DFT results

When Ru on Hf's site in monoclinic HfO2 in P21/c (charge 0, spin 1, about C1 symmetry, nucleus: O with 3 Hf at 2.15 to 2.28 Å and 1 Ru at 2.19 Å, 2.19 Å from the atom with the most spin) is calculated with r²SCAN on HSE06 geometries, the oxygen-17 quadrupole coupling constant (QCC) is -2.67 MHz and the local spin population from Voronoi analysis is 0.027 electrons.
We ran LAK ΔSCF on r²SCAN geometries on an O atom (of a hydroxyl; neighbours Zn at 1.93 Å (which has 4 O), Zn at 2.06 Å (3 O), In at 2.34 Å (6 O); H at 0.983 Å; 0.98 Å from the defect) at interstitial H (charge -1; as a hydroxyl; nearest metals Zn at 2.2 Å, Zn at 2.4 Å, Zn at 2.4 Å, In at 2.6 Å and Zn at 2.7 Å) in amorphous In-Zn oxide (In:Zn = 1:3) (remark: a learned potential made the glass; it may ionize in a larger cell; metals trap two of the electrons, and in HSE06 such forms are almost never as stable as charge +1; includes a lasting rearrangement of the glass; without the cell's charged background, about 0.2 eV higher per unit of positive charge) and found that its O 1s core-level shift (CLS) from the mean O binding energy in the pristine film is 1.81 eV.
When an O vacancy–N complex near the amorphous Al$_2$O$_3$/bixbyite In$_2$O$_3$(001) interface (in the amorphous Al$_2$O$_3$, 5.2 Å away from interface 1) is calculated with HSE06 (remark: one site in one model; a metastable level; this method missed its lab check), the thermodynamic charge transition level ε(0/-1) above the valence-band maximum of bixbyite In$_2$O$_3$ is 2.43 eV.
We ran optB88-vdW//rev-vdW-DF2 on the decomposition of adsorbed cyclo[CH(SiCl$_3$)CHCHCHCH] to adsorbed cyclo[CH(SiCl$_2$)CHCHCHCH] and adsorbed Cl on Si-terminated tetragonal MoSi$_2$(112) (remark: the same calculation in rev-vdW-DF2 missed its lab check) and found that its E$_a$ from the adsorbed reactant is 1.61 eV and its energy of the activated complex relative to the reactant in the gas phase is -0.37 eV.
When vinyltrimethylsilane adsorbed on hydroxylated α-Al2O3(0001), with 15.3 bridging OH per nm² (coverage 0.73 per nm², intact) is calculated with r²SCAN+rVV10 (remark: not checked against measurements), the adsorption energy E$_{ads}$ (negative = exothermic) is -0.58 eV.
We ran harmonic transition-state theory on rev-vdW-DF2 on the H-transfer step from adsorbed SiH$_2$ to the Rh(111) surface, SiH$_2$* → SiH* + H* (remark: this method missed its lab check on barriers; a bond is so stretched that an adsorbate may be little more than its pieces; further bonds break past the saddle) and found that its decadic logarithm of the forward rate coefficient in s⁻¹ at 200 °C is 12.9, its decadic logarithm of the forward rate coefficient in s⁻¹ at 300 °C is 12.9 and its decadic logarithm of the forward rate coefficient in s⁻¹ at 400 °C is 12.9.
We ran B3LYP-D4/C-PCM on the reaction of H$_3$O⁺(aq) with the SiO$_2$ model cluster SiF$_3$-OSi(OH)$_3$ that hydrolyzes the Si–O bond (associative pathway, 3 additional explicit waters, etchant concentration 1 mol/L) (remark: this method missed its lab check; probably too high, as the hydronium must stay beside the bond) and found that its rise in G at 25 °C evaluated between the same two points as the ωB97M-V barrier is 62.5 kJ mol⁻¹.
When Y on Ru's site at the prismatic ⟨a⟩ edge dislocation in Ru in P63/mmc (Burgers vector 1/3⟨11-20⟩, line along [0001], glide plane (1-100), one defect per 8.5 Å of line) is calculated with r²SCAN on PBEsol geometries (remark: this method missed its lab check in other metals), the defect–dislocation binding energy, positive for attraction is 3.63 eV.
We ran r²SCAN+rVV10 on a surface Ga atom (bonded to 3 O; 1.3 Å below the adsorbate-free surface's top heavy atom) beside reacted AlMe2Cl (split into CH3AlCl (on O) and CH3 (on O)) on clean a-InGaZnO$_4$ slab (at a coverage of 0.86/nm²) (remark: one small patch, and a learned potential made the glass; other products may be lower) and found that its shortest Ga–O bond length is 1.87 Å and its max. Ga-O bond distance is 1.95 Å.
When Si–O bond cleavage in SiF$_3$-OGe(OH)$_3$ (a cluster model of SiGe oxide) by HF in aqueous solution (associative pathway, 3 additional explicit waters, etchant concentration 1 mol/L) is calculated with r²SCAN-D4/SMD//B3LYP-D4 (remark: this method missed its lab check), the ΔG‡(25 °C, largest rise from reactants or any earlier minimum) is 28.0 kJ mol⁻¹ and the per-bond log10 TST rate (rate in s⁻¹) for 1 M etchant at T = 25 °C is 7.9.
We ran transition-state theory on ωB97M-V//r²SCAN+rVV10 on the reaction O-Hf(C5H5)(NMe2)2* + HCOOH → O-Hf(C5H5)(NMe2)(O2CH)* + HNMe2 (co-reactant's ligand exchange; following O-H* + HfCp(NMe2)3 → O-Hf(C5H5)(NMe2)2* + HNMe2; the grafted Hf is bonded to one O of the surface) on α-cristobalite SiO2(101) with 4.9 single silanols per nm² (1.63 nm² cell) (remark: r2SCAN+rVV10 missed its lab check on barriers) and found that its lg(r/s⁻¹) per free surface site, gas → TS, 1 Torr, 200 °C is 4.3, its lg(r/s⁻¹) per free surface site, gas → TS, 1 Torr, 300 °C is 3.7, its lg(r/s⁻¹) per free surface site, gas → TS, 1 Torr, 400 °C is 3.4, its lg(k/s⁻¹), adsorbed state → TS, at 100 °C is 11.3, its lg(k/s⁻¹), adsorbed state → TS, at 200 °C is 11.4 and its lg(k/s⁻¹), adsorbed state → TS, at 300 °C is 11.5.
When the reactant complex of the gas-phase abstraction Pt(MeCp)(CH3)3 + OH → Pt(cyclo[C(CH2)CHCHCHCH])(CH3)3 + H2O (doublet) is calculated with PW6B95-D3(BJ)//ωB97X-D3(BJ) (remark: not checked against measurements), the H$_{rel}$ (298 K, separated reactants as zero) is -20.5 kJ mol⁻¹.